Computed values

At the r²SCAN level, cubic Zr3GaC4 in No. 221 shows a shear modulus of 130 GPa and a Young's modulus of 323 GPa.